| formula | system | functional | remark | initial-state In 1s binding-energy shift (relative to its element's mean in the defect-free film) [eV] | initial-state In 1s binding-energy shift (relative to the same atom without the defect) [eV] |
|---|---|---|---|---|---|
| amorphous InGaZnO_x (In/Ga/Zn molar ratio 2/1/1) | In atom (bonded to 6 O; 3.76 Å from the defect) at interstitial H (charge -1; as H on metal; nearest metals In at 1.7 Å, Zn at 2.3 Å, Ga at 3.0 Å, In at 3.4 Å and In at 3.4 Å) | DFT (r2SCAN) | not checked against measurements; a learned potential made the glass; usually not the lowest form at this charge; without the cell's charged background, about 0.2 eV higher per unit of positive charge; with the core hole its sign may differ | 0.44 | -0.06 |
| low-density amorphous InGaZnO<sub>4</sub> (5.24 g/cm³) | In atom (bonded to 5 O and 1 H; to 6 O without the defect; 2.19 Å from the defect) at an O vacancy holding one H (charge +1; as H on metal; the missing O was bonded to 2 In and 2 Zn; nearest metals In at 2.0 Å, Zn at 2.2 Å, In at 2.2 Å, Zn at 2.3 Å and Ga at 3.4 Å) | DFT (r2SCAN) | not checked against measurements; a learned potential made the glass; without the cell's charged background, about 0.2 eV higher per unit of positive charge; with the core hole its sign may differ | -0.24 | 0.34 |
| amorphous In-Ga-Zn oxide (In:Ga:Zn = 4:2:3) | In atom (bonded to 6 O; 2.53 Å from the defect) at interstitial H (charge +1; as a hydroxyl; nearest metals Zn at 2.5 Å, Zn at 2.5 Å, In at 2.5 Å, Ga at 2.8 Å and Ga at 2.8 Å) | DFT (r2SCAN) | not checked against measurements; a learned potential made the glass; without the cell's charged background, about 0.2 eV higher per unit of positive charge; with the core hole its sign may differ | 0.34 | 0.08 |
| amorphous InGaZnO_x (In/Ga/Zn molar ratio 4/1/1) | In atom (bonded to 6 O; 3.72 Å from the defect) at an O vacancy (charge +2; the missing O was bonded to 3 In and 1 Zn; nearest metals In at 2.3 Å, In at 2.4 Å, In at 2.4 Å, Zn at 2.7 Å and Ga at 3.6 Å) | DFT (r2SCAN) | not checked against measurements; a learned potential made the glass; includes a lasting rearrangement of the glass; without the cell's charged background, about 0.2 eV higher per unit of positive charge; with the core hole its sign may differ | -0.24 | -0.04 |
| amorphous In-Ga-Zn oxide (In:Ga:Zn = 1:3:2) | In atom (bonded to 5 O; to 6 O without the defect; 2.22 Å from the defect) at an O vacancy (charge +2; the missing O was bonded to 2 In and 1 Zn; nearest metals In at 2.2 Å, In at 2.5 Å, Zn at 2.7 Å, Ga at 3.4 Å and Ga at 3.5 Å) | DFT (r2SCAN) | not checked against measurements; a learned potential made the glass; includes a lasting rearrangement of the glass; without the cell's charged background, about 0.2 eV higher per unit of positive charge; with the core hole its sign may differ | 0.49 | 0.48 |
| amorphous InGaZnO_x (In/Ga/Zn molar ratio 5/1/3) | In atom (bonded to 5 O; 3.89 Å from the defect) at an O vacancy holding one H (charge -1; as H on metal; the missing O was bonded to 1 Ga and 2 Zn; nearest metals In at 1.6 Å, In at 1.8 Å, Zn at 1.9 Å, Zn at 3.5 Å and In at 3.6 Å) | DFT (r2SCAN) | not checked against measurements; a learned potential made the glass; it may ionize in a larger cell; metals trap two of the electrons, and in HSE06 such forms are almost never as stable as charge +1; without the cell's charged background, about 0.2 eV higher per unit of positive charge; with the core hole its sign may differ | 0.14 | -0.08 |
| amorphous ternary oxide containing indium and gallium in a mole ratio of 1 to 1 | In atom (bonded to 4 O; to 5 O without the defect; 2.72 Å from the defect) at an O vacancy (charge +2; the missing O was bonded to 2 In and 1 Ga; nearest metals In at 2.1 Å, In at 2.7 Å, Ga at 3.0 Å, Ga at 3.1 Å and Ga at 3.2 Å) | DFT (r2SCAN) | not checked against measurements; a learned potential made the glass; includes a lasting rearrangement of the glass; without the cell's charged background, about 0.2 eV higher per unit of positive charge; with the core hole its sign may differ | 0.29 | -0.07 |
| glassy In<sub>2</sub>O<sub>3</sub> | In atom (neighbours O at 2.05, 2.15, 2.15, 2.16 and 2.33 Å; nearest metal In at 3.16 Å; 2.83 Å from the defect) at an O vacancy (charge +2; the missing O was bonded to 3 In; nearest metals In at 2.5 Å, In at 2.7 Å, In at 2.8 Å, In at 2.9 Å and In at 3.6 Å) | DFT (r2SCAN) | not checked against measurements; a learned potential made the glass; without the cell's charged background, about 0.2 eV higher per unit of positive charge; with the core hole its sign may differ | 0.46 | 0.42 |